Computed values

ZnGaInO₄ (P2/m, monoclinic), defect pair of a fluorine interstitial and a fluorine interstitial, Ga and Zn ordered in rows, charge 0, on the O site with 2 Ga at 1.89 to 1.90 Å and 2 Zn at 1.99 to 2.34 Å, atom: O with 1 O at 1.47 Å, 1 Ga at 1.94 Å and 1 Zn at 1.95 Å, part of the defect
functional: HSE06 ΔSCF on r2SCAN geometries
remark: such values missed their lab check
O 1s core-level binding energy shift relative to the average over O sites in the perfect crystal: 2.13 eV